DFT results

Calculations on a neutral Ar atom interacting with a neutral Cu atom in vacuum (CM-frame energies, classical scattering off the repulsive wall of the lowest electronic state found) with scalar-relativistic LDA (remark: not checked against measurements) yield a σm at 100 eV of 3.11 Å², a σm at 300 eV of 1.84 Å², a σm at 1000 eV of 0.984 Å² and a σm at 3000 eV of 0.474 Å².
Calculations on a neutral Se atom interacting with a neutral Lu atom in vacuum (CM-frame energies, classical scattering off the repulsive wall of the lowest electronic state found) with scalar-relativistic MP2 (remark: not checked against measurements; less sure, as one determinant describes the pair poorly) yield a σm at 100 eV of 4.76 Å², a σm at 300 eV of 3.03 Å² and a σm at 1000 eV of 1.70 Å².
With scalar-relativistic ωB97M-V, we obtain for a neutral F atom interacting with a neutral Ti atom in vacuum (CM-frame energies, classical scattering off the repulsive wall of the lowest electronic state found) (remark: not checked against measurements) a σm at 100 eV of 2.17 Å², a σm at 300 eV of 1.26 Å², a σm at 1000 eV of 0.615 Å² and a σm at 3000 eV of 0.255 Å².
Calculations on a neutral Ar atom interacting with a neutral Cs atom in vacuum (CM-frame energies, classical scattering off the repulsive wall of the lowest electronic state found) with scalar-relativistic CCSD(T) (remark: not checked against measurements) yield a σm at 100 eV of 5.32 Å², a σm at 300 eV of 3.03 Å², a σm at 1000 eV of 1.46 Å² and a σm at 3000 eV of 0.704 Å².
With scalar-relativistic Hartree-Fock, we obtain for a neutral Mg atom interacting with a neutral Al atom in vacuum (CM-frame energies, classical scattering off the repulsive wall of the lowest electronic state found) (remark: not checked against measurements) a σm at 100 eV of 2.47 Å², a σm at 300 eV of 1.36 Å², a σm at 1000 eV of 0.571 Å² and a σm at 3000 eV of 0.225 Å².
Calculations on an isolated pair of neutral Sr and Lu atoms (lowest electronic state found, classical scattering by the repulsive part of the potential, by centre-of-mass energy) with scalar-relativistic CCSD(T) (remark: not checked against measurements; less sure, as one determinant describes the pair poorly) yield a σm at 100 eV of 5.14 Å², a σm at 300 eV of 3.21 Å², a σm at 1000 eV of 1.80 Å² and a σm at 3000 eV of 1.00 Å².
Calculations on a neutral Sr atom interacting with a neutral Pd atom in vacuum (CM-frame energies, classical scattering off the repulsive wall of the lowest electronic state found) with scalar-relativistic PBE0 (remark: not checked against measurements) yield a σm at 100 eV of 4.62 Å², a σm at 300 eV of 3.03 Å², a σm at 1000 eV of 1.74 Å² and a σm at 3000 eV of 0.913 Å².
Calculations on an isolated pair of neutral Cu and As atoms (lowest electronic state found, classical scattering by the repulsive part of the potential, by centre-of-mass energy) with scalar-relativistic PBE0 (remark: not checked against measurements) yield a σm at 100 eV of 3.60 Å², a σm at 300 eV of 2.31 Å², a σm at 1000 eV of 1.27 Å² and a σm at 3000 eV of 0.645 Å².
Calculations on an isolated pair of neutral Ar and Tl atoms (lowest electronic state found, classical scattering by the repulsive part of the potential, by centre-of-mass energy) with scalar-relativistic MP2 (remark: not checked against measurements) yield a σm at 100 eV of 4.77 Å², a σm at 300 eV of 2.87 Å² and a σm at 1000 eV of 1.54 Å².
With scalar-relativistic r2SCAN, we obtain for an isolated pair of neutral Y and Hg atoms (lowest electronic state found, classical scattering by the repulsive part of the potential, by centre-of-mass energy) (remark: not checked against measurements) a σm at 100 eV of 5.43 Å², a σm at 300 eV of 3.48 Å², a σm at 1000 eV of 2.01 Å² and a σm at 3000 eV of 1.11 Å².
With scalar-relativistic CCSD(T), we obtain for a neutral C atom interacting with a neutral Ta atom in vacuum (CM-frame energies, classical scattering off the repulsive wall of the lowest electronic state found) (remark: not checked against measurements) a σm at 100 eV of 2.58 Å², a σm at 300 eV of 1.56 Å², a σm at 1000 eV of 0.781 Å² and a σm at 3000 eV of 0.366 Å².
Calculations on a neutral Cu atom interacting with a neutral Ru atom in vacuum (CM-frame energies, classical scattering off the repulsive wall of the lowest electronic state found) with scalar-relativistic PBE0 (remark: not checked against measurements) yield a σm at 100 eV of 3.92 Å², a σm at 300 eV of 2.49 Å², a σm at 1000 eV of 1.39 Å² and a σm at 3000 eV of 0.764 Å².
With scalar-relativistic CCSD(T), we obtain for a neutral K atom interacting with a neutral Fe atom in vacuum (CM-frame energies, classical scattering off the repulsive wall of the lowest electronic state found) (remark: not checked against measurements) a σm at 100 eV of 3.09 Å², a σm at 300 eV of 1.81 Å², a σm at 1000 eV of 0.966 Å² and a σm at 3000 eV of 0.461 Å².
With scalar-relativistic PBE0, we obtain for an isolated pair of neutral Fe and As atoms (lowest electronic state found, classical scattering by the repulsive part of the potential, by centre-of-mass energy) (remark: not checked against measurements) a σm at 100 eV of 3.65 Å², a σm at 300 eV of 2.29 Å², a σm at 1000 eV of 1.21 Å² and a σm at 3000 eV of 0.606 Å².
Calculations on a neutral Si atom interacting with a neutral Ar atom in vacuum (CM-frame energies, classical scattering off the repulsive wall of the lowest electronic state found) with scalar-relativistic Hartree-Fock (remark: not checked against measurements) yield a σm at 100 eV of 3.41 Å², a σm at 300 eV of 1.79 Å², a σm at 1000 eV of 0.770 Å² and a σm at 3000 eV of 0.324 Å².
With scalar-relativistic ωB97M-V, we obtain for an isolated pair of neutral Br and Pd atoms (lowest electronic state found, classical scattering by the repulsive part of the potential, by centre-of-mass energy) (remark: not checked against measurements) a σm at 100 eV of 4.53 Å², a σm at 300 eV of 2.96 Å², a σm at 1000 eV of 1.65 Å² and a σm at 3000 eV of 0.863 Å².